DFT results

According to RPBE on rescaled r²SCAN geometries, a freestanding 3.1-nm-thick (111)-oriented thin film of Cu (space group Fm-3m) (15 atomic layers thick, top surface covered by an ordered oxygen overlayer at 9 atoms nm⁻²) (remark: not checked against measurements) has an oxygen adsorption energy ΔE_ads per adatom (referenced to ½ O2, negative if favorable, without zero-point correction) of -0.75 eV.